## Li5Fe4O9 in C2/m
r2SCAN+U results
theoretical density: 4.07 g/cm^3
energy above the convex hull of competing phases: 83 meV atom⁻¹
density of states at the Fermi level: 0.16 per eV per atom

## Mn2La4P2O5 in R-3m
GGA-PBE results
volume: 17.6 Å³ per atom

## PbO·2H2O in Cmc21
r2SCAN+rVV10 results
theoretical density: 4.73 g/cm^3
energy above the convex hull of competing phases: 71 meV atom⁻¹
E_coh per atom: 3.67 eV/atom

## CrMnF6 in P2/m
r2SCAN+U results
theoretical density: 3.43 g/cm^3
energy above the convex hull of competing phases: 46 meV atom⁻¹

## SnY in Cmcm, compare: elements
LDA results
LDA equilibrium volume: 25.81 Å³ per atom
LDA formation energy: -0.865 eV/atom

## IrBiOS2 in C2/m
r2SCAN+D4 results
E_form: -0.71 eV/atom

## LuNaRb2Br6 in I4/m
r2SCAN+rVV10 results
volume: 33.0 Å³ per atom

## V2Si in Pnma
r²SCAN results
volume: 13.2 Å³ per atom

## RbSbTe2 in R-3m
HSE results
calculated E_g: 1.14 eV

## Sr2KCsCl6 in Immm
r²SCAN results
E_form: -2.60 eV/atom

## BeBF5 in P31c
r²SCAN results
net magnetic moment μ: 0.00 μB per atom

## MnCl2 in Cm
GGA-PBE results
volume: 24.3 Å³ per atom

## Mg2BeP2 in P-4m2
LAK results
E_form: -0.37 eV/atom

## CuCs4Cl5 in Amm2
HSE results
calculated E_g: 4.50 eV

## Ti2Bi2Sr2OF2 in I4/mmm
r²SCAN results
maximum local moment m_max: 0.56 Bohr magnetons
magnetic polarization J: 0.00 T
magnitude of the spin polarisation of the Fermi-level density of states: 0.0 %
energy gain of the FM state over the most stable alternative spin configuration: -34 meV per magnetic atom

## TcNaF6 in R-3
r²SCAN results
maximum local moment m_max: 1.10 Bohr magnetons
magnetic polarization J: 0.20 T
energy gain of the FM state over the most stable alternative spin configuration: 1 meV per magnetic atom

## Mn2Ba2O5 in C2, transition: Néel
r2SCAN fit to orders results
mean-field T_N from exchange constants fitted to magnetic orderings: 532 K
Curie–Weiss temperature Θ_CW from exchange parameters fitted to magnetic orderings: -299 K
spin-wave bandwidth (total-energy mapping method): 86 meV
magnon speed from a fit to the energies of magnetic configurations: 16.0 km s⁻¹

## 2H-NbLiSe2 in P63/mmc
r²SCAN results
modulus of elasticity in shear: 50.3 GPa
modulus of elasticity in tension: 122 GPa

## TaHfN3 in Pnma
r²SCAN results
net magnetic moment μ: 0.00 μB per atom

## Cs2FeO(PO4) in Ama2
r2SCAN+U results
maximum local moment m_max: 3.66 Bohr magnetons
magnetic polarization J: 0.00 T
energy gain of the FM state over the most stable alternative spin configuration: -241 meV per magnetic atom

## Mn2MgCl6 in C2/m, double counting: following, kelvin: 600
PBEsol+DMFT at 600 K results
average long-lived magnetic moment of the Mn atoms from DMFT: 4.9 Bohr magnetons

## ScSr2BaSe4Cl in I4/mcm
GGA-PBE results
E_form: -2.00 eV/atom

## TiKCl3 in C2/m
r2SCAN+U results
net magnetic moment μ: 0.00 μB per atom

## MnCuF4 in Cc
r²SCAN results
theoretical density: 4.46 g/cm^3
E_coh per atom: 4.14 eV/atom
density of states at the Fermi level: 0.15 per eV per atom

## Be4SiN4 in Pmm2
AFQMC on cohesion (against r2SCAN) results
AFQMC correction to the cohesive energy: -0.07 eV/atom

## Cr2LuLiO8 in I-4
r²SCAN results
E_form: -2.32 eV/atom

## MnCoF4 in Cmmm
HSE results
E_form: -2.72 eV/atom

## NiFe3As4 in Pmc21, double counting: fixed, kelvin: 600
PBEsol+DMFT at 600 K with a fixed double counting results
relative DMFT spectral weight of the magnetic ions at the poorer gap edge (taken as 0 for no gap or a gap set by a wide band): 0.0 %

## HfBa2Se4 in I4/mmm
r2SCAN+rVV10 results
net magnetic moment μ: 0.00 μB per atom

## YCsF3 in Pm-3m
r²SCAN results
maximum local moment m_max: 0.28 Bohr magnetons
magnetic polarization J: 0.10 T
magnitude of the spin polarisation of the Fermi-level density of states: 88 %
energy gain of the FM state over the most stable alternative spin configuration: 39 meV per magnetic atom

## scheelite-type CrTbO4, u: 9.0, double counting: following, kelvin: 600
PBEsol+DMFT at 600 K with U = 9 eV, paramagnetic results
remark: 4f levels left out; 4f moments left out
DMFT bandgap E_g in the PM phase: 0.0 eV
largest PM-state long-lived site magnetic moment along one axis calculated with DMFT: 1.0 Bohr magnetons
largest instantaneous local magnetic moment along one axis from DMFT: 1.80 Bohr magnetons

## TaCoPb2O6 in Imm2
r2SCAN+U results
E_form: -1.93 eV/atom